DFT results

We ran DFT (LDA) on tetragonal KO8 (I4mm) and found that its formation energy per atom is -0.56 eV/atom. We ran vdW-DF-cx on trigonal HfW3Se7Te (P3m1) and found that its formation energy per atom is -0.60 eV/atom. When tetragonal MgGa2SnN4 (I-42m) is calculated with hybrid DFT (HSE06), the formation energy per atom is -0.42 eV/atom. When Pt2CuZn (I4/mmm) is calculated with OFR2 (remark: doubtful: it includes the strain energy of another functional's geometry), the formation energy per atom is -0.38 eV/atom.